{"formula": "NbMoF6", "sg": "R-3", "case": "on the lattice of VMoF6", "xc": "DFT (PBEsol)", "calculated band-gap energy [eV]": 0.0}
{"formula": "LaFe₄Al₈", "sg": "I4/mmm", "case": "nonmagnetic calculation", "xc": "DFT (r2SCAN)", "lattice parameter a [Å]": 8.743, "unit-cell parameter c [Å]": 4.942, "density ρ [g/cm3]": 5.082, "⟨dNN⟩ [Å]": 2.582, "measured": "LaFe4Al8 (ThMn12 type, I4/mmm): a = 8.82 Å (X-ray diffraction)"}
{"formula": "CsKH2Br4", "sg": "I422", "xc": "OFR2", "electron effective mass [m_e]": 0.37}
{"formula": "C₆H₁₀S₂", "sg": "P2₁/c", "case": "-0.75% isotropic strain within the (001) plane", "xc": "HSE06+D3", "longest C bond length in the first coordination shell [Å]": 1.095}
{"formula": "SrSc2S3O", "sg": "Cmc21", "case": "+0.75% biaxial strain in the (001) plane", "xc": "DFT (PBEsol)", "volume per atom [Å³/atom]": 19}
{"formula": "CoPd5", "sg": "C2/m", "xc": "OFR2", "magnetization M [μ_B/atom]": 0.6}
{"formula": "Na2HfF6", "sg": "P-31m", "xc": "PET-MAD-S 1.6 (machine-learned potential)", "bulk modulus K [GPa]": 49}
{"formula": "Ga₈P₄As₃Sb", "sg": "P3m1", "case": "under uniaxial strain of -1% in the [112̄0] direction", "xc": "DFT (PBEsol)", "strain-induced change in total energy [meV atom⁻¹]": 0.909, "stress along the uniaxial loading direction (positive for tension) [GPa]": -1.206}